Computed values

4H-SiC(0001) passivated by one OH per top Si atom, reaction O-H* + TiCl4 → O-TiCl3* + HCl (first ligand exchange), cell area 0.98 nm²; transition-state theory on rev-vdW-DF2//r2SCAN+rVV10 (remark: r2SCAN+rVV10 missed its lab check on barriers; a higher saddle may lie on the way; on the hexagonally stacked one of this polytype's two terraces); log10 reaction rate (s⁻¹ per free site, from the gas, 1 Torr, 100 °C): -6.7; log10 reaction rate (s⁻¹ per free site, from the gas, 1 Torr, 200 °C): -5.4; log10 reaction rate (s⁻¹ per free site, from the gas, 1 Torr, 300 °C): -4.5; log10 reaction rate (s⁻¹ per free site, from the gas, 1 Torr, 400 °C): -3.8; common logarithm of the rate coefficient in s⁻¹ for reaction from the adsorbed state at T = 100 °C: 0.2; common logarithm of the rate coefficient in s⁻¹ for reaction from the adsorbed state at T = 200 °C: 2.4
amorphous In-Ga oxide (In:Ga = 1:2), O atom (neighbours Ga at 1.86 Å (which has 4 O), Ga at 1.90 Å (5 O), In at 2.07 Å (5 O); 3.8 Å from the defect) at an O vacancy (charge 0; the missing O was bonded to 1 In and 2 Ga; nearest metals Ga at 1.7 Å, In at 1.8 Å, Ga at 2.4 Å, Ga at 3.4 Å and Ga at 3.4 Å), 1 eV broadening, energy scale calibrated to ZnO's measured peak; r2SCAN with half a core hole (remark: such values missed their lab check; a learned potential made the glass; it may ionize in a larger cell); X-ray absorption onset E$_{onset}$ at the O K edge (0.25 Mb criterion): 532.63 eV; O K-edge XAS centroid (528–548 eV): 539.27 eV; photon energy hν of the single maximum in the O K-edge photoabsorption cross-section: 537.4 eV
monoclinic HfO$_2$ (P2$_1$/c), defect pair of Ba replacing Hf and Nb replacing Hf, charge -2, spin 1/2, about C1 symmetry, nucleus: O with 1 Nb at 2.06 Å and 2 Hf at 2.07 to 2.13 Å, 2.06 Å from the atom with the most spin; HSE06; principal component of A(¹⁷O) with the smallest absolute value: -4.46 MHz; intermediate-magnitude principal value of the ¹⁷O hyperfine tensor: 6.21 MHz; principal component of A(¹⁷O) with the largest absolute value: 7.77 MHz; core spin-polarisation contribution to A$_{iso}$(¹⁷O): 1.36 MHz
an O vacancy with added F near the interface of amorphous HfO2 on amorphous SiO2, 5.5 Å into the amorphous SiO2 from interface 1; HISS (remark: one site in one model; a metastable level in HSE06; the same calculation in HSE06 missed its lab check); (+1/0) charge transition level above the a-HfO$_2$ VBM: 5.19 eV; (0/-1) charge transition level above the a-HfO$_2$ VBM: 4.37 eV